Simulation summary

rev-vdW-DF2 predicts that 2H-tin(IV) sulfide (+2.4% axial strain in the [112̄0] direction) has an E_strain of 4.110 meV per atom and a uniaxial stress σ (positive in tension) of 2.379 GPa. MEAM (force field) gives L12 Pt₃Al (-3.6% biaxial strain in (001), no Poisson relaxation) an E_strain of 79.77 meV per atom and an average of the two in-plane principal stresses (tension taken as positive) of -27.23 GPa. AM05 gives K2NiF4-type Rb₂MgF₄ in I4/mmm, No. 139 (+3% axial strain along [100] at fixed cross-section) an E_strain of 2.615 meV per atom and a uniaxial stress σ (positive in tension) of 2.005 GPa. GGA-PBEsol gives In3AlPAs3 in R3m (+3% uniaxial strain along [1-100], other dimensions held) an E_strain of 7.666 meV per atom and a uniaxial stress σ (positive in tension) of 3.074 GPa. rVV10 predicts that trigonal Pt₅S₃Se₅Te₂ in P3m1, No. 156 (-3% biaxial strain in (0001), no Poisson relaxation) (remark: doubtful: two programs disagree under rVV10) has an E_strain of 26.36 meV per atom. r2SCAN meta-GGA gives rhombohedral Na₂SnTeO₆ in R3, No. 146 (+2% axial strain in the [0001] direction) an E_strain of 1.385 meV per atom and a uniaxial stress σ (positive in tension) of 1.674 GPa. r2SCAN meta-GGA predicts that orthorhombic BaSrCu₃O₅ in Amm2, No. 38 (-3% biaxial strain in (001), no Poisson relaxation) (remark: doubtful: two programs disagree under PBEsol) has an E_strain of 19.84 meV per atom. r2SCAN+D3(BJ)-ATM+SOC gives BiTeF in P3m1 (+1.6% uniaxial strain along [11-20]) an E_strain of 1.191 meV per atom and a uniaxial stress σ (positive in tension) of 0.945 GPa. r2SCAN meta-GGA gives cubic Zn₆TiO₈ in Fm3̄m, No. 225 (+0.75% axial strain in the [111] direction) an E_strain of 0.360 meV per atom and a uniaxial stress σ (positive in tension) of 1.490 GPa. r2SCAN+D3(BJ) predicts that rhombohedral ordered In₀.₅Ga₀.₅S in R3m, No. 160 ((0001) biaxial strain, ε = -1%) has an E_strain of 1.983 meV per atom and an average of the two in-plane principal stresses (tension taken as positive) of -1.294 GPa. MACE-MPA-0 (machine-learned potential) gives orthorhombic Mn₂OsSi in Pmmm, No. 47 ((100) biaxial strain, ε = +2.4%) an E_strain of 13.15 meV per atom and an average of the two in-plane principal stresses (tension taken as positive) of 7.177 GPa. DFT-LDA predicts that chalcopyrite zinc silicon nitride ((110) biaxial strain, ε = +3%) has an E_strain of 25.06 meV per atom and an average of the two in-plane principal stresses (tension taken as positive) of 12.93 GPa. r2SCAN+D3(BJ) predicts that monoclinic W₂SnS₃Se₃ in Cm, No. 8 ((001) biaxial strain, ε = +1.6%) has an E_strain of 6.036 meV per atom and an average of the two in-plane principal stresses (tension taken as positive) of 2.756 GPa. r2SCAN+D3(BJ) predicts that trigonal Ga₃Al₃TeSe₂S₃ in P31m, No. 157 (+2% biaxial strain in (0001), no Poisson relaxation) has an E_strain of 7.683 meV per atom and an average of the two in-plane principal stresses (tension taken as positive) of 2.436 GPa. DFT-LDA gives trigonal ZrTi₂Ni₃Si₃ in P3m1, No. 156 (+3% biaxial strain in (0001), no Poisson relaxation) an E_strain of 30.98 meV per atom and an average of the two in-plane principal stresses (tension taken as positive) of 10.87 GPa. GGA-PBEsol predicts that rhombohedral Mg₂Hg₂S₃Se in R3m, No. 160 ((112̄0) biaxial strain, ε = -2%) has an E_strain of 4.812 meV per atom and an average of the two in-plane principal stresses (tension taken as positive) of -1.542 GPa. r2SCAN meta-GGA predicts that In2AlGaP3As in Cm (-1% biaxial strain in the (010) plane) has an E_strain of 2.278 meV per atom and an average of the two in-plane principal stresses (tension taken as positive) of -1.562 GPa. Stillinger-Weber (force field) gives Zn2SSe in P-4m2 (+0.8% biaxial strain in the (001) plane) an E_strain of 0.862 meV per atom and an average of the two in-plane principal stresses (tension taken as positive) of 0.802 GPa. AM05 predicts that tetragonal ordered CdS₀.₂Te₀.₈ in I4̄, No. 82 (sheared by +2.25% between the [001] and [110] axes) has an E_strain of 1.027 meV per atom and a shear stress of 0.454 GPa. r2SCAN meta-GGA gives tetragonal Li₂CdSnS₄ in I4̄2m, No. 121 ((001) biaxial strain, ε = -3%) an E_strain of 7.884 meV per atom and an average of the two in-plane principal stresses (tension taken as positive) of -1.920 GPa. BLYP predicts that monoclinic Li₃PTeSe₃ in Cm, No. 8 (+1.5% biaxial strain in (100), no Poisson relaxation) has an E_strain of 1.758 meV per atom and an average of the two in-plane principal stresses (tension taken as positive) of 0.752 GPa. GGA-PBEsol gives magnesium metagermanate ilmenite ((101̄0) biaxial strain, ε = +1.5%) an E_strain of 4.445 meV per atom and an average of the two in-plane principal stresses (tension taken as positive) of 4.747 GPa. r2SCAN meta-GGA gives cubic antiperovskite Ca₃GeO in Pm3̄m, No. 221 (+1.5% axial strain in the [001] direction) an E_strain of 1.870 meV per atom and a uniaxial stress σ (positive in tension) of 1.883 GPa. PET-MAD-S 1.6 (machine-learned potential) predicts that trigonal B₃PAsSb in P3m1, No. 156 ((0001) biaxial strain, ε = -0.75%) has an E_strain of 1.791 meV per atom and an average of the two in-plane principal stresses (tension taken as positive) of -2.700 GPa.